compound & space group & case & functional & remark & result \\
\hline
InGa2AlO6 & Cm & -1% biaxial strain in the (010) plane & DFT (PBE) & - & atomic volume 11 Å3/atom \\
Zr2AgC & P63/mmc & +0.5% biaxial strain in the (0001) plane & DFT-LDA & - & DOS within ~0.2 eV of E$_F$ 0.840 states/eV per atom \\
ordered Sc$_{0.5}$Al$_{0.5}$N & R$\bar{3}$m & - & DFT-LDA & doubtful: it includes the strain energy of another functional's geometry & ΔE vs. Cm order -30.75 meV per atom \\
C$_2$SiW & P3m1 & - & RPBE & - & DOS within ~0.4 eV of E$_F$ 0.409 states/eV per atom \\
ordered Mg$_{0.4}$Zn$_{0.6}$O & R3m & - & DFT (PBE) & - & atomic volume 12 Å3/atom \\
Ag$_2$In & P6$_3$/mmc & - & r2SCAN meta-GGA & - & E$_f$ 0.0 eV atom⁻¹ \\
P$_2$W & C2/m & +3% uniaxial strain along [010] & DFT (PBE) & - & DOS within ~0.2 eV of E$_F$ 0.325 states/eV per atom \\
rock-salt SiC & Fm-3m & - & DFT (PBEsol) & - & DOS within ~0.2 eV of E$_F$ 0.140 states/eV per atom \\
ordered Hf$_{0.5}$Zr$_{0.5}$N & P$\bar{1}$ & - & DFT (PBE) & - & atomic volume 12 Å3/atom \\
CdCl$_2$ & Fm$\bar{3}$m & - & r2SCAN meta-GGA & doubtful: it includes the strain energy of another functional's geometry & energy per atom referenced to the R$\bar{3}$m structure 221.7 meV per atom \\
RhCd2 & P4/mmm & +1.6% biaxial strain in the (001) plane, other dimensions held & DFT (PBE) & - & computed E$_{gap}$ 0.0 eV \\
ordered Mg$_{0.5}$Zn$_{0.5}$O & P3m1 & -3% uniaxial strain along [0001] & SevenNet-l3i5 (machine-learned potential) & - & strain energy 3.495 meV per atom; uniaxial stress (tension positive) -2.788 GPa \\